{"compound": "Hf4ZrIn", "space_group": "C2/m", "method": "r2SCAN", "In quadrupolar coupling constant CQ (absolute value) [MHz]": 22.1, "highest In NQR frequency [MHz]": 3.58}
{"compound": "Sc5Co2Sb", "space_group": "I4/mcm", "method": "r2SCAN", "Sb quadrupolar coupling constant CQ (absolute value) [MHz]": 104, "highest Sb NQR frequency [MHz]": 31.2}